{"compound": "tetragonal HfO2(001)/Si3Ge(110) [diamond structure (100)] stack", "method": "r2SCAN+rVV10", "separation work [J m-2]": 0.86, "shortest distance across the interface [Å]": 1.73, "interface dipole [eV]": -0.47}
{"compound": "Si3Ge(112) [diamond structure (110)]/Gd2O3(110) stack", "method": "r2SCAN+rVV10", "separation work [J m-2]": 1.97, "shortest distance across the interface [Å]": 1.71, "interface dipole [eV]": 3.43}
{"compound": "FeAl6(001)/BaSnO3(110) stack", "method": "r2SCAN+rVV10", "shortest distance across the interface [Å]": 1.73, "interface dipole [eV]": 0.43}
{"compound": "WO2(100) (tugarinovite structure)–Os(0001) interface", "method": "r2SCAN+rVV10", "ideal work of separation (W_sep) [J m-2]": 2.35, "W_adh (upper limit 2 × metal surface energy) [J m-2]": 2.35, "θc [degrees]": 111, "interfacial distance [Å]": 1.99}
{"compound": "TiSi2(010) (Cmcm)/NdS2(100) stack", "method": "r2SCAN+rVV10", "remark": "this method failed a lab check: work of separation", "separation work [J m-2]": 1.42}
{"compound": "cubic SrZrO3(100)/Pr2O2S(0001) stack", "method": "r2SCAN+rVV10", "separation work [J m-2]": 1.28, "shortest distance across the interface [Å]": 2.07, "interface dipole [eV]": 0.31}
{"compound": "P6/mmm SrAg5(10-10) on R-3m MgCN2(11-20)", "method": "r2SCAN+rVV10 with HSE06 band edges", "remark": "this method failed a lab check: a barrier's change between two metals on one substrate", "n-type Schottky barrier [eV]": 1.73, "p-type Schottky barrier [eV]": 3.30}
{"compound": "Pm(0001)/AlF3(0001) stack", "method": "r2SCAN+rVV10", "shortest distance across the interface [Å]": 2.31, "interface dipole [eV]": -2.55}
{"compound": "ScSb contact on ZnO(0001)", "method": "r2SCAN", "areal energy density of the interface [J m-2]": -2.93}
{"compound": "amorphous Ga0.6Zr0.4O1.7 on Si", "method": "r2SCAN", "remark": "a learned potential made the glass; this method failed its lab check", "density of the dielectric [g/cc]": 5.076, "electronic contribution to the insulator's dielectric constant": 3.842}
{"compound": "V2O5(001)/hexagonal MoS2(0001)", "method": "r2SCAN+rVV10 with HSE06 band edges", "valence-band edge of V2O5 above that of MoS2 [eV]": -2.29, "conduction-band edge of V2O5 above that of MoS2 [eV]": -0.90}
{"compound": "Nb3Sb contact on SiGe(001)", "method": "r2SCAN", "areal energy density of the interface [J m-2]": 0.86}
{"compound": "Ti2Pd on H-terminated diamond(001)", "method": "r2SCAN", "areal energy density of the interface [J m-2]": 1.55}
{"compound": "crystalline Zr3Ti on amorphous Al2O3 with 2 O/nm² between them", "method": "r2SCAN", "remark": "a learned potential made the glass", "separated-electrode WF [eV]": 3.672, "unrelaxed interfacial separation energy per unit area [J m-2]": 3.149}
{"compound": "LaOCl(001)/Rh(100) stack", "method": "r2SCAN+rVV10", "remark": "this method missed its lab check", "electronic contribution to the film's out-of-plane dielectric constant": 3.94}
{"compound": "ScGa3 on AlN(000-1)", "method": "r2SCAN", "areal energy density of the interface [J m-2]": 1.50}
{"compound": "PtTe contact on Si(111)", "method": "r2SCAN with HSE06 band edges", "remark": "this method failed its lab check", "n-type Schottky barrier [eV]": 0.65, "p-type Schottky barrier [eV]": 0.47}
{"compound": "ZrB2(10-11)/ScPtSb(110) stack", "method": "r2SCAN+rVV10", "remark": "this method failed a lab check: work of separation", "separation work [J m-2]": 2.46}
{"compound": "WB2 contact on 6H-SiC(0001)", "method": "r2SCAN", "areal energy density of the interface [J m-2]": 1.28}
{"compound": "AlB2-type YSi2(10-11)/Cu6Sn5(110) stack", "method": "r2SCAN+rVV10", "separation work [J m-2]": 1.64, "shortest distance across the interface [Å]": 2.28, "CPD [eV]": -0.22}
{"compound": "cubic BN(110)/Pd(100) stack", "method": "r2SCAN+rVV10", "remark": "this method missed its lab check", "bulk static dielectric constant of the film material along the film normal": 6.94, "optical dielectric constant of the film's bulk crystal along the film normal": 4.47}
{"compound": "In(101) on BaO-ended BaZrO3(001) (cubic perovskite structure)", "method": "r2SCAN+rVV10", "interfacial distance [Å]": 2.85}
{"compound": "W3Zr on amorphous HfO2", "method": "r2SCAN", "remark": "a learned potential made the glass", "separated-electrode WF [eV]": 3.635, "unrelaxed interfacial separation energy per unit area [J m-2]": 3.175}
{"compound": "interface of CoSi2(111) on Si(111), type B", "method": "r2SCAN", "remark": "an idealized interface; this method failed its lab check", "electron barrier height [eV]": 0.53, "valence-band Schottky barrier [eV]": 0.25}